A C atom (in C2H6NSn; bonded to 3 H and N; one of 2 alike) of the adsorbed product of the step O-H* + (O)2Sn(NMe2)2* → (O)3Sn(NMe2)* + HNMe2 (earlier: Sn(NMe2)4 binds at O-H and loses NMe2 as HNMe2, then the grafted group loses NMe2 as HNMe2 to another O-H) on amorphous SiO₂ surface with OH at an areal density of 4.1 nm⁻² (areal coverage of 0.69 per square nanometer) was studied in r²SCAN ΔSCF on r²SCAN+rVV10 geometries (remark: not checked against measurements; one small patch, and a learned potential made the glass; the surface is metastable, as it has a lower form; the product may have lower forms), where its C 1s core-electron binding energy shift (ΔCEBE) relative to C attached to 3 H and one N in gaseous Sn(N(CH3)2)4 equals 0.34 eV, its C 1s BE shift (initial-state only, vs. C bound to 3 H and N in TDMASn gas) equals 0.76 eV and its final-state (screening) part of the C 1s shift (relative to C bonded to 3 H and N in gaseous Sn(NMe2)4) equals -0.42 eV.